Simulation summary

At the B2GP-PLYP-D3(BJ)//ωB97X-D3(BJ) level, the gas-phase dissociative electron attachment e⁻ + ZrMeCl2 → ZrMeCl⁻ + Cl (remark: not checked against measurements; spin-contaminated) shows a thermochemical threshold energy at 0 K of 4.43 eV.

According to ωB97M-V//ωB97X-D3(BJ), the gas-phase ion-pair formation e⁻ + Hguan → (CH3)2CHNHC(N(CH3)2)NC(CH3)2⁺ + H⁻ + e⁻ (parent molecule: N,N'-diisopropyl-N'',N''-dimethylguanidine) (remark: not checked against measurements) has a thermochemical threshold energy at 0 K of 7.18 eV.

According to r2SCAN-D4//ωB97X-D3(BJ), the ionizing collision of an electron with a free ZrOCl molecule producing ZrO + Cl⁺ + 2e (remark: not checked against measurements; a ground state's spin is unsure) has a thermochemical threshold energy at 0 K of 17.99 eV.

According to r2SCAN-D4//ωB97X-D3(BJ), the gas-phase electron-impact dissociative ionization e + ZnCl(OAc) → ZnCl⁺ + OAc + 2e (remark: not checked against measurements) has a thermochemical threshold energy at 0 K of 13.15 eV.

According to r2SCAN-D4//ωB97X-D3(BJ), the gas-phase dissociative electron attachment e⁻ + SiCl2(OH) → SiCl(OH) + Cl⁻ (remark: not checked against measurements) has a thermochemical threshold energy at 0 K of -0.54 eV.

At the PBE0-D3(BJ)//ωB97X-D3(BJ) level, the PH3⁺ + In + 2e⁻ fragmentation channel of gas-phase In(PH3) under electron ionization (remark: not checked against measurements) shows a thermochemical threshold energy at 0 K of 9.89 eV.

According to CCSD(T)//ωB97X-D3(BJ), the gas-phase dissociative ionization e⁻ + SH(NMe2) → SH⁺ + NMe2 + 2 e⁻ (remark: not checked against measurements) has a thermochemical threshold energy at 0 K of 12.87 eV.

According to PBE0-D3(BJ)//ωB97X-D3(BJ), the ionizing collision of an electron with a free SiCl2(CO) molecule producing SiCl(CO) + Cl⁺ + 2e (remark: not checked against measurements) has a thermochemical threshold energy at 0 K of 16.54 eV.

At the PBE0-D3(BJ)//ωB97X-D3(BJ) level, electron ionization of gaseous InBr3(C2H4) with neutral loss of InBr3 to leave C2H4⁺ and 2 free electrons (remark: not checked against measurements) shows a thermochemical threshold energy at 0 K of 10.74 eV.

According to PBE0-D3(BJ)//ωB97X-D3(BJ), the gas-phase dissociative ionization e⁻ + Si(OH)3(OEt) → Si(OH)3⁺ + OEt + 2 e⁻ (remark: not checked against measurements; a structure keeps a stray imaginary mode) has a thermochemical threshold energy at 0 K of 11.79 eV.

At the B2GP-PLYP-D3(BJ)//ωB97X-D3(BJ) level, the gas-phase dissociative electron attachment e⁻ + C5F10O → (CF3)2CFCO⁻ (as loosely held pieces) + CF3 (parent molecule: perfluoro(3-methyl-2-butanone)) (remark: not checked against measurements) shows a thermochemical threshold energy at 0 K of 0.80 eV.

At the PBE0-D3(BJ)//ωB97X-D3(BJ) level, the gas-phase electron-impact dissociative ionization e + TaCl5(AsH3) → TaCl5⁺ + AsH3 + 2e (remark: not checked against measurements) shows a thermochemical threshold energy at 0 K of 10.65 eV.

According to B2GP-PLYP-D3(BJ)//ωB97X-D3(BJ), the gas-phase dissociative electron attachment e⁻ + SiHEt3 → SiEt3⁻ + H (remark: not checked against measurements) has a thermochemical threshold energy at 0 K of 3.00 eV.

According to PBE0-D3(BJ)//ωB97X-D3(BJ), ion-pair production in the gas phase (e + HfOI2 → HfI2⁺ + O⁻ + e) (remark: not checked against measurements) has a thermochemical threshold energy at 0 K of 13.12 eV.

At the CCSD(T)//ωB97X-D3(BJ) level, the gas-phase ion-pair formation e⁻ + B(OH) → B⁺ + OH⁻ + e⁻ (remark: not checked against measurements) shows a thermochemical threshold energy at 0 K of 13.14 eV.

At the r2SCAN-D4//ωB97X-D3(BJ) level, the gas-phase dissociative ionization e⁻ + HfCp(OH)3 → Hf(OH)3⁺ + Cp + 2 e⁻ (remark: not checked against measurements) shows a thermochemical threshold energy at 0 K of 10.41 eV.